When the hop of a single Si impurity into an adjacent Ir vacancy in Ir (#225) (2.72 Å hop along (0, 0.5, 0.5) in fractional coordinates) is calculated with PBEsol + a wind-force scattering model (remark: the same calculation in r2SCAN missed its lab check; its sign is often wrong in transition metals), the wind effective valence times resistivity, K, with the current parallel to the atomic jump (negative sign for a wind force along the electron flow) is 53 μΩ·cm.

We ran PBEsol + a wind-force scattering model on a single Si self-diffusion hop by the vacancy mechanism in TiSi<sub>2</sub> (titanium silicide) (#63) (2.38 Å hop between symmetry-equivalent Si sites (Wyckoff 4c, shortest bond Si–Si 2.38 Å), jump vector (0, 0.12, 0.5) in fractional coordinates) (remark: the same calculation in r2SCAN missed its lab check; the scattering model may not suit this case; its sign is often wrong in transition metals) and found that its wind effective valence times resistivity, K, with the current parallel to the atomic jump (negative sign for a wind force along the electron flow) is 37 μΩ·cm.

When the jump of one solute Si atom into a neighboring Ru vacancy in Ru (P63/mmc) (2.7 Å jump with fractional vector 1, 1, 0) is calculated with PBEsol + a wind-force scattering model (remark: the same calculation in r2SCAN missed its lab check; its sign is often wrong in transition metals), the wind effective valence times resistivity, K, with the current parallel to the atomic jump (negative sign for a wind force along the electron flow) is 96 μΩ·cm.

We ran PBEsol + a wind-force scattering model on the hop of a single Rh impurity into an adjacent Ag vacancy in Ag (#225) (2.9 Å hop along (0, 0.5, 0.5) in fractional coordinates) (remark: the same calculation in r2SCAN missed its lab check) and found that its wind effective valence times resistivity, K, with the current parallel to the atomic jump (negative sign for a wind force along the electron flow) is -349 μΩ·cm.

We ran r2SCAN + a wind-force scattering model on the jump of one solute Sn atom into a neighboring Al vacancy in Al (Fm-3m) (2.83 Å jump with fractional vector 0, 0.5, 0.5) (remark: this method missed its lab check) and found that its wind effective valence times resistivity, K, with the current parallel to the atomic jump (negative sign for a wind force along the electron flow) is -174 μΩ·cm.

When the hop of a single Mn impurity into an adjacent Ta vacancy in Ta (#229) (2.86 Å hop along (0.5, 0.5, 0.5) in fractional coordinates) is calculated with RPBE + a wind-force scattering model (remark: the same calculation in r2SCAN missed its lab check; its sign is often wrong in transition metals), the wind effective valence times resistivity, K, with the current parallel to the atomic jump (negative sign for a wind force along the electron flow) is 58 μΩ·cm.

We ran RPBE + a wind-force scattering model on the hop of a single Ru impurity into an adjacent W vacancy in W (#229) (2.74 Å hop along (0.5, 0.5, 0.5) in fractional coordinates) (remark: the same calculation in r2SCAN missed its lab check; its sign is often wrong in transition metals) and found that its wind effective valence times resistivity, K, with the current parallel to the atomic jump (negative sign for a wind force along the electron flow) is -342 μΩ·cm.

We ran LAK + a wind-force scattering model on the jump of one solute Ta atom into a neighboring Mo vacancy in Mo (Im-3m) (2.73 Å jump with fractional vector 0.5, 0.5, 0.5) (remark: the same calculation in r2SCAN missed its lab check; its sign is often wrong in transition metals) and found that its wind effective valence times resistivity, K, with the current parallel to the atomic jump (negative sign for a wind force along the electron flow) is 84 μΩ·cm.

We ran r2SCAN + a wind-force scattering model on the jump of one solute Cr atom into a neighboring Nb vacancy in Nb (Im-3m) (2.86 Å jump with fractional vector 0.5, 0.5, 0.5) (remark: this method missed its lab check; its sign is often wrong in transition metals) and found that its wind effective valence times resistivity, K, with the current parallel to the atomic jump (negative sign for a wind force along the electron flow) is 56 μΩ·cm.

When the jump of one solute Ga atom into a neighboring Rh vacancy in Rh (Fm-3m) (2.69 Å jump with fractional vector 0, 0.5, 0.5) is calculated with r2SCAN + a wind-force scattering model (remark: this method missed its lab check; its sign is often wrong in transition metals), the wind effective valence times resistivity, K, with the current parallel to the atomic jump (negative sign for a wind force along the electron flow) is 47 μΩ·cm.